Within B2GP-PLYP-D3(BJ)//ωB97X-D3(BJ), the gas-phase ion-pair formation e⁻ + LaH(NEtMe)2 → La(NEtMe)2⁺ (rearranged) + H⁻ + e⁻ (remark: not checked against measurements) is found to have a thermodynamic threshold energy at 0 K of 6.72 eV. Within PW6B95-D3(BJ)//ωB97X-D3(BJ), the gas-phase ligand exchange RhF6 + SiH(CH3)3 → RhHF5 + SiF(CH3)3 (remark: not checked against measurements; a species has a lower, rearranged form) is found to have an enthalpy change from reactants to products at 298 K of -213.9 kJ mol⁻¹. Within r²SCAN, Bi on Al's site in RuAl (space group Pm-3m) (rich limits set by the pure elements or spontaneous vacancies, ignoring other compounds) (remark: not checked against measurements) is found to have a Bi impurity formation energy in the Ru-rich limit, referenced to bulk Bi of 1.58 eV and a Bi impurity formation energy in the Al-rich limit, referenced to bulk Bi of 3.01 eV. The reaction Ni(Me2amd)* + F* + H(Me2amd)(g) → Ni(Me2amd)2* + HF(g) (Me2amd = N,N'-dimethylacetamidinate) at a top Ni atom (originally bonded to 5 F) on (110) surface of NiF<sub>2</sub> (1.20 nm² supercell) was studied in ωB97M-V//r²SCAN+rVV10 (remark: not checked against measurements; crowded by its periodic images), where its ΔE of ligand uptake equals 1.12 eV.